DFT results

r2SCAN+rVV10 run on monoclinic HgPt3S4 (P2_1/c) finished: D_calc = 9.67 g/cm³, cohesive energy (E_coh) = 4.36 eV atom⁻¹
r2SCAN meta-GGA run on HfSbTe (P4/nmm) finished: D_calc = 9.42 g/cm³, energy relative to competing phases = 210 meV/atom, cohesive energy (E_coh) = 4.25 eV atom⁻¹, electronic density of states at the Fermi level N(E_F) = 0.43 per eV per atom
r2SCAN+rVV10 run on cubic Fr2Pb2O3 (I2_13) finished: D_calc = 7.90 g/cm³, energy relative to competing phases = -45 meV/atom
r2SCAN meta-GGA run on trigonal CsAgPbF6 (P312) finished: D_calc = 4.59 g/cm³, energy relative to competing phases = 46 meV/atom, cohesive energy (E_coh) = 3.43 eV atom⁻¹
r2SCAN+rVV10 run on orthorhombic Rb2GaBiH2 (Imm2) finished: D_calc = 4.83 g/cm³, energy relative to competing phases = -20 meV/atom, cohesive energy (E_coh) = 2.38 eV atom⁻¹
r2SCAN+rVV10 run on tetragonal RbAgTe (I4_1md) finished: D_calc = 5.39 g/cm³, energy relative to competing phases = 34 meV/atom, cohesive energy (E_coh) = 2.88 eV atom⁻¹
r2SCAN+rVV10 run on cubic K3GaBr4 (Pm-3m) finished: D_calc = 3.13 g/cm³, energy relative to competing phases = 67 meV/atom, cohesive energy (E_coh) = 3.06 eV atom⁻¹
r2SCAN meta-GGA run on tetragonal Tl6TeI4 (P4/mnc) finished: D_calc = 7.07 g/cm³, energy relative to competing phases = 7 meV/atom, cohesive energy (E_coh) = 2.45 eV atom⁻¹
r2SCAN+rVV10 run on orthorhombic YSBr (Pmmn) finished: D_calc = 3.82 g/cm³, energy relative to competing phases = -9 meV/atom, cohesive energy (E_coh) = 5.27 eV atom⁻¹ [lab value: density = 3.79 g/cm³ (FeOCl type, X-ray density)]
r2SCAN+rVV10 run on NbTeI (C2/m) finished: D_calc = 6.60 g/cm³, cohesive energy (E_coh) = 4.19 eV atom⁻¹, electronic density of states at the Fermi level N(E_F) = 0.342 per eV per atom
r2SCAN meta-GGA run on SrZnNF (P2/c) finished: D_calc = 4.27 g/cm³, cohesive energy (E_coh) = 4.00 eV atom⁻¹
DFT (PBEsol) run on tetragonal BaRu2Sb2 (I4/mmm) finished: D_calc = 8.26 g/cm³, electronic density of states at the Fermi level N(E_F) = 0.33 per eV per atom
r2SCAN meta-GGA run on HfNb4C3N2 (R-3m) finished: D_calc = 9.05 g/cm³, energy relative to competing phases = 42 meV/atom, cohesive energy (E_coh) = 7.45 eV atom⁻¹, electronic density of states at the Fermi level N(E_F) = 0.32 per eV per atom
r2SCAN+rVV10 run on tetragonal CaSnS2 (I4_1/amd) finished: D_calc = 3.90 g/cm³, energy relative to competing phases = 62 meV/atom, cohesive energy (E_coh) = 4.38 eV atom⁻¹
r2SCAN meta-GGA run on hexagonal Zr3N (P6_322) finished: D_calc = 6.52 g/cm³, energy relative to competing phases = -4 meV/atom, cohesive energy (E_coh) = 6.50 eV atom⁻¹, electronic density of states at the Fermi level N(E_F) = 0.39 per eV per atom
r2SCAN+rVV10 run on PbF2 (Fm-3m) finished: D_calc = 7.96 g/cm³, energy relative to competing phases = 13 meV/atom, cohesive energy (E_coh) = 4.20 eV atom⁻¹ [lab value: density = 7.728 g/cm³ (cubic, single crystal); PbF2 (phase not stated): cohesive energy = 3.51 eV per atom (heats of formation)]
DFT (PBEsol) run on rhombohedral Hf4CN3 (R-3m) finished: D_calc = 13.70 g/cm³, electronic density of states at the Fermi level N(E_F) = 0.27 per eV per atom
r2SCAN+rVV10 run on cubic Cs2SbBr6 (Fm-3m) finished: D_calc = 4.60 g/cm³, energy relative to competing phases = -32 meV/atom, cohesive energy (E_coh) = 2.80 eV atom⁻¹, electronic density of states at the Fermi level N(E_F) = 0.38 per eV per atom
r2SCAN+rVV10 run on tetragonal MgHfCr4Ga2 (P4/mmm) finished: D_calc = 7.25 g/cm³, energy relative to competing phases = 95 meV/atom, cohesive energy (E_coh) = 3.81 eV atom⁻¹
r2SCAN+U run on spinel CoCr2O4 finished: D_calc = 5.18 g/cm³, energy relative to competing phases = -81 meV/atom [lab value: density = 5.14 g/cm³ (cubic)]
r2SCAN meta-GGA run on monoclinic BaW2TeO9 (P2_1) finished: D_calc = 7.02 g/cm³, energy relative to competing phases = 8 meV/atom, cohesive energy (E_coh) = 5.81 eV atom⁻¹
r2SCAN meta-GGA run on tetragonal TiSiS (I4/mmm) finished: D_calc = 3.98 g/cm³, energy relative to competing phases = 141 meV/atom, cohesive energy (E_coh) = 5.07 eV atom⁻¹, electronic density of states at the Fermi level N(E_F) = 0.64 per eV per atom
r2SCAN+rVV10 run on tetragonal Ir3Pt4Cu2 (I4/mmm) finished: D_calc = 19.62 g/cm³, cohesive energy (E_coh) = 6.23 eV atom⁻¹, electronic density of states at the Fermi level N(E_F) = 0.928 per eV per atom
r2SCAN+rVV10 run on SrHBr (P4/nmm) finished: D_calc = 4.37 g/cm³, energy relative to competing phases = -53 meV/atom, cohesive energy (E_coh) = 3.55 eV atom⁻¹ [lab value: density = 4.22 g/cm³ (PbClF type, 298 K)]
r2SCAN meta-GGA run on cubic Na3Al3(BO3)4 (F-43c) finished: D_calc = 2.01 g/cm³, energy relative to competing phases = 18 meV/atom, cohesive energy (E_coh) = 6.07 eV atom⁻¹
r2SCAN meta-GGA run on rhombohedral BiInS2 (R-3m) finished: D_calc = 6.13 g/cm³, energy relative to competing phases = 169 meV/atom, cohesive energy (E_coh) = 3.05 eV atom⁻¹, electronic density of states at the Fermi level N(E_F) = 0.00 per eV per atom
r2SCAN meta-GGA run on InHfS2 (R-3m) finished: D_calc = 6.17 g/cm³, energy relative to competing phases = 79 meV/atom, cohesive energy (E_coh) = 4.94 eV atom⁻¹, electronic density of states at the Fermi level N(E_F) = 0.46 per eV per atom
r2SCAN+rVV10 run on Ra2SrCl6 (Immm) finished: D_calc = 4.27 g/cm³, energy relative to competing phases = 28 meV/atom, cohesive energy (E_coh) = 4.39 eV atom⁻¹
r2SCAN meta-GGA run on hexagonal NaAuSb (P6_3/mmc) finished: D_calc = 7.54 g/cm³, energy relative to competing phases = 87 meV/atom, electronic density of states at the Fermi level N(E_F) = 0.52 per eV per atom
r2SCAN meta-GGA run on triclinic Sb3AsO6 (P-1) finished: D_calc = 4.95 g/cm³, energy relative to competing phases = 17 meV/atom, cohesive energy (E_coh) = 4.12 eV atom⁻¹
r2SCAN+rVV10 run on hexagonal Ba3BiN (P6_3/mmc) finished: D_calc = 6.30 g/cm³, energy relative to competing phases = -159 meV/atom, cohesive energy (E_coh) = 3.89 eV atom⁻¹
r2SCAN meta-GGA run on rhombohedral perovskite PrNiO3 finished: D_calc = 7.42 g/cm³, energy relative to competing phases = -111 meV/atom, electronic density of states at the Fermi level N(E_F) = 0.11 per eV per atom